Computed values

1. (1 0 0) monoclinic F6GaNa3 surface (space group #14): DFT-r2SCAN specific surface energy 0.57 J/m²
2. (0 0 1) orthorhombic PbTe4Y2 surface (space group #62): DFT-r2SCAN specific surface energy 0.24 J/m²
3. (0 0 1) tetragonal Pt4Si surface (space group #129): DFT-r2SCAN specific surface energy 1.84 J/m²
4. MgSc2Te4 (space group Fd-3m), (311) surface: DFT-r2SCAN specific surface energy 0.52 J/m²
5. NaCuZrS3 (space group Cmcm), (041) surface: DFT-r2SCAN (remark: perhaps lowered by a distortion) specific surface energy 0.48 J/m²
6. (1 2 -1) monoclinic O7Ti2Y2 surface (space group #14): DFT-r2SCAN (remark: may be polar) specific surface energy 1.18 J/m²
7. (0 0 1) triclinic STeTl surface (space group #1): r²SCAN+rVV10 (remark: may be polar) specific surface energy 0.42 J/m²
8. Ga2TeSe2 (space group Cc), (010) surface: r²SCAN+rVV10 specific surface energy 0.47 J/m²